GaHfMn<sub>4</sub> (space group #216), neutral Vac<sub>Hf</sub> defect, 24-atom cell, chemical potentials of the pure elements
functional: r2SCAN+rVV10
formation energy E<sub>f</sub>: 4.18 eV

Ir<sub>6</sub>Nb<sub>7</sub> (space group #166), neutral N<sub>i</sub> defect, 52-site supercell, μ_Ir at the Ir-rich limit
functional: r²SCAN
formation energy E<sub>f</sub>: -0.77 eV

Sc2In3GaN6 (space group Pm), neutral In-on-Sc antisite (site 2 of 2), 24-atom cell, from the pure elements
functional: PET-OMat-S (machine-learned potential)
formation energy E<sub>f</sub>: 4.35 eV

Al<sub>2</sub>AsIn<sub>2</sub>P<sub>3</sub> (space group #8), neutral Vac<sub>Al</sub> defect (next to 4 P), 32-atom cell, chemical potentials of the pure elements
functional: HSE
remark: doubtful: it includes the strain energy of another functional's geometry
formation energy E<sub>f</sub>: 5.93 eV

CaLa<sub>2</sub>Se<sub>4</sub> (space group #10), neutral H<sub>i</sub> defect, 28-atom cell, chemical potentials of the pure elements
functional: optPBE-vdW
remark: doubtful: it includes the strain energy of another functional's geometry
formation energy E<sub>f</sub>: 1.35 eV

AgAu<sub>5</sub> (space group #38), neutral Vac<sub>Ag</sub> defect, 36-site supercell, μ_Ag at the Ag-rich limit
functional: OFR2
remark: doubtful: it includes the strain energy of another functional's geometry
formation energy E<sub>f</sub>: 0.89 eV

Cd<sub>3</sub>Se<sub>4</sub>Sn (space group #123), neutral Sn<sub>Cd</sub> defect (site 2 of 2), 32-atom cell, chemical potentials of the pure elements
functional: r²SCAN
formation energy E<sub>f</sub>: 0.58 eV

GeN<sub>8</sub>Y<sub>6</sub>Zn (space group #111), neutral Ge<sub>i</sub> defect, 32-atom cell, chemical potentials of the pure elements
functional: HSE
remark: doubtful: it includes the strain energy of another functional's geometry
formation energy E<sub>f</sub>: -0.05 eV

BaInP (space group #129), neutral Vac<sub>Ba</sub> defect, 24-atom cell, chemical potentials of the pure elements
functional: MACE-MPA-0 (machine-learned potential)
formation energy E<sub>f</sub>: 4.57 eV

Cd<sub>2</sub>MgO<sub>7</sub>Zn<sub>4</sub> (space group #8), neutral O<sub>i</sub> defect, 42-atom cell, chemical potentials of the pure elements
functional: GGA-PBEsol
formation energy E<sub>f</sub>: 1.14 eV

SnGe5Si8 (space group Cm), neutral Si vacancy (site 7 of 8), 28-atom cell, from the pure elements
functional: r2SCAN+SOC
remark: doubtful: it includes the strain energy of another functional's geometry
formation energy E<sub>f</sub>: 2.95 eV

Ga<sub>2</sub>Pt<sub>3</sub>Sr (space group #191), neutral Sr<sub>Ga</sub> defect, 36-atom cell, chemical potentials of the pure elements
functional: PET-OMat-S (machine-learned potential)
formation energy E<sub>f</sub>: 2.45 eV

Mo3ReS6Se2 (space group Pmm2), V_S[0] (next to 2 Mo and 1 Re), vs. pure elements, 24 atoms/cell
functional: MS1
remark: doubtful: it includes the strain energy of another functional's geometry
formation energy E<sub>f</sub>: 1.65 eV

AsNb<sub>4</sub>Ni (space group #124), neutral As<sub>Ni</sub> defect, 24-atom cell, chemical potentials of the pure elements
functional: r²SCAN
formation energy E<sub>f</sub>: -1.26 eV

Pb6Cd2SeTe7 (space group Pm), neutral Pb-on-Cd antisite (next to 6 Te), 32-atom cell, from the pure elements
functional: HSE
remark: doubtful: it includes the strain energy of another functional's geometry
formation energy E<sub>f</sub>: -0.10 eV

Ga<sub>2</sub>SbY (space group #123), neutral Y<sub>Sb</sub> defect, 32-atom cell, chemical potentials of the pure elements
functional: GGA-PBEsol
formation energy E<sub>f</sub>: 0.61 eV

Au<sub>2</sub>Bi<sub>4</sub>Rh (space group #12), neutral Au<sub>Rh</sub> defect, 28-atom cell, chemical potentials of the pure elements
functional: PET-OMat-S (machine-learned potential)
formation energy E<sub>f</sub>: 0.31 eV

Hf<sub>3</sub>SSe<sub>7</sub>Sn (space group #156), neutral Sn<sub>Hf</sub> defect (site 3 of 3), 36-atom cell, chemical potentials of the pure elements
functional: MACE-MPA-0+D3(BJ) (machine-learned potential)
formation energy E<sub>f</sub>: 3.42 eV

AlCTi<sub>2</sub> (space group #166), neutral Al<sub>Ti</sub> defect, 28-atom cell, chemical potentials of the pure elements
functional: GGA-PBEsol
formation energy E<sub>f</sub>: 1.69 eV

Cu<sub>3</sub>Pt (space group #12), neutral Vac<sub>Cu</sub> defect (site 3 of 3), 32-site supercell, μ_Cu at the Cu-rich limit
functional: PET-MAD-S 1.6 (machine-learned potential)
formation energy E<sub>f</sub>: 1.40 eV

CuNbRu<sub>2</sub> (space group #123), neutral Cu<sub>Nb</sub> defect, 32-atom cell, chemical potentials of the pure elements
functional: PET-OMat-S (machine-learned potential)
formation energy E<sub>f</sub>: 2.20 eV

GeSiSn (space group #119), neutral Vac<sub>Si</sub> defect (next to 4 Ge), 30-atom cell, chemical potentials of the pure elements
functional: DFT-LDA
remark: doubtful: it includes the strain energy of another functional's geometry
formation energy E<sub>f</sub>: 2.71 eV

Ag<sub>2</sub>BiNa<sub>4</sub>Sb (space group #38), neutral Bi<sub>Na</sub> defect (site 2 of 2), 32-atom cell, chemical potentials of the pure elements
functional: GGA-PBEsol
formation energy E<sub>f</sub>: 1.19 eV

CoGa<sub>2</sub>Mn (space group #123), neutral Vac<sub>Co</sub> defect, 32-atom cell, chemical potentials of the pure elements
functional: SevenNet-l3i5 (machine-learned potential)
formation energy E<sub>f</sub>: 0.45 eV

Ga<sub>4</sub>MgO<sub>8</sub>Zn (space group #160), neutral Vac<sub>O</sub> defect (next to 4 Ga), 28-atom cell, chemical potentials of the pure elements
functional: GGA-PBEsol
formation energy E<sub>f</sub>: 5.03 eV

GeSi5 (space group R3), neutral Ge vacancy (site 1 of 2), 48-atom cell, Si-rich
functional: MACE-MPA-0 (machine-learned potential)
formation energy E<sub>f</sub>: 2.72 eV

AsNi<sub>2</sub>Y<sub>5</sub> (space group #69), neutral Vac<sub>Y</sub> defect (3-fold site), 32-atom cell, chemical potentials of the pure elements
functional: r²SCAN
formation energy E<sub>f</sub>: 1.50 eV

C<sub>2</sub>HfN<sub>3</sub>Ti<sub>4</sub> (space group #12), neutral Vac<sub>N</sub> defect (next to 1 Hf and 5 Ti), 30-atom cell, chemical potentials of the pure elements
functional: r²SCAN
formation energy E<sub>f</sub>: 3.14 eV

Na3GaI4 (space group I4/mmm), neutral Na-on-Ga antisite, 32-atom cell, from the pure elements
functional: BEEF-vdW
remark: doubtful: it includes the strain energy of another functional's geometry
formation energy E<sub>f</sub>: -1.78 eV

Hf6NbC7 (space group R-3m), neutral Hf vacancy (site 2 of 3), 42-atom cell, from the pure elements
functional: OFR2
remark: doubtful: it includes the strain energy of another functional's geometry
formation energy E<sub>f</sub>: 9.31 eV

Al<sub>2</sub>Ga<sub>2</sub>InN<sub>5</sub> (space group #44), neutral O<sub>i</sub> defect, 30-atom cell, chemical potentials of the pure elements
functional: r²SCAN
formation energy E<sub>f</sub>: 1.22 eV

Zr2Pd2Ag2InAl (space group P-4m2), neutral Al-on-Zr antisite (14-fold site), 32-atom cell, from the pure elements
functional: HSE
remark: doubtful: it includes the strain energy of another functional's geometry
formation energy E<sub>f</sub>: 1.24 eV